Task: estimate the r2SCAN on r2SCAN+rVV10 geometries result for a vacuum-separated ZrO2 (100) slab containing 6 cation planes and constructed from the non-centrosymmetric orthorhombic structure (space group Pca2_1) (P ∥ c, bare 1×2 surface cell (51 Å²), 1 Sn_Zr in the outermost cation layer) (remark: not checked against measurements; the doped film is only metastable).
Answer: solution energy (taking up rutile SnO2 and giving off monoclinic ZrO2) -0.014 eV per Sn and change in E_vac(dopant side) − E_vac(far side) due to doping -0.10 eV